| Crystal | Symmetry | Case | Theory | Remark | Result |
|---|---|---|---|---|---|
| MgCuP | Pnma | - | HSE06 | - | computed E$_{gap}$ 0.49 eV |
| calcium gold carbide (CaAuC₃) | P-3m1 | (0001) surface | r²SCAN | - | E$_{surf}$ 0.46 J m-2 |
| Rh$_{3}$Ir$_{3}$GeAs$_{3}$ | P$\bar{6}$m2 | - | r²SCAN | - | mass per unit volume 11.86 g/cm³; crystal binding energy relative to isolated atoms 5.30 eV atom⁻¹; DOS at the Fermi level 0.475 per eV per atom |
| Cu$_{3}$NbO$_{4}$ | I23 | - | r2SCAN+U | with most of the surface rearranged | average surface energy γ$_{avg}$ of the Wulff particle 0.39 J m-2; surface area fraction of the dominant form on the equilibrium crystal shape 100 %; equilibrium crystal shape (ECS) flatness 1; elongation of the equilibrium crystal habit 1; sphericity Ψ of the equilibrium particle shape 0.81; formation energy of a 5 nm nanoparticle -1.487 eV atom⁻¹ |
| CuBe$_{2}$BS$_{4}$ | Pmn2$_{1}$ | - | HSE06 | - | computed E$_{gap}$ 3.66 eV |
| Hf$_{4}$PdAu | Cmmm | - | r²SCAN | - | volume 19.8 Å3/atom |
| Na$_{2}$GeO$_{3}$ | Cmc2$_{1}$ | - | derived from HSE06, and from the study of self-trapping (r2SCAN, with the carrier's self-interaction removed) | - | computed E$_{g}$ − STH level depth 2.93 eV |
| Ta$_{2}$NiRu (111) surface | Cmcm | - | r²SCAN | - | E$_{surf}$ 2.55 J m-2 |